{"compound": "K2PtSe6", "space_group": "C2/c", "system": "no spin", "method": "r2SCAN+rVV10", "atomic volume [Å^3/atom]": 29.8}
{"compound": "triclinic NaTbCl4", "space_group": "P-1, No. 2", "method": "vdW-DF-cx", "atomic volume [Å^3/atom]": 24.8}
{"compound": "trigonal RbTl2IBr2", "space_group": "P-3m1, No. 164", "method": "r2SCAN+rVV10", "atomic volume [Å^3/atom]": 39.3}
{"compound": "tetragonal GaCrWO6", "space_group": "P-421m, No. 113", "method": "r2SCAN+U", "atomic volume [Å^3/atom]": 10.4}